* CH$_3$CH$_2$OH* → CH$_3$CHOH* + H* step on iridium(111) carrying 2.5 preadsorbed N,N'-dimethylacetamidinate (Me-amd) ligands per nm², 1.61 nm² cell, Me-amd: N,N'-dimethylacetamidinate: RPBE//rev-vdW-DF2 intrinsic activation energy of the surface step, from the adsorbed reactant 1.25 eV, reverse E$_a$ relative to isolated adsorbed products 0.69 eV
* surface reaction HCOOH(ads) → CHOH(ads) + O(ads) on Cp-covered Ru(0001) (1.9 Cp nm⁻²), 1.59 nm² cell: rev-vdW-DF2 (remark: this method missed its lab check on clean surfaces' barriers) intrinsic activation energy of the surface step, from the adsorbed reactant 0.69 eV
* N$_2$(ads) → 2 N(ads) on Rh(211) covered with 9.4 NH nm⁻², 1.07 nm² cell: optB88-vdW//rev-vdW-DF2 (remark: the same calculation in rev-vdW-DF2 missed its lab check on clean surfaces' barriers; the barrier may be too high, as the path starts above the reactants' lowest state; the layer rearranges into a higher form than its reference, and a lower one may exist) intrinsic activation energy of the surface step, from the adsorbed reactant 2.90 eV, energy of the activated complex relative to the reactant in the gas phase 2.58 eV, ΔΔE_TS (covered − clean, each vs. gas phase) 2.11 eV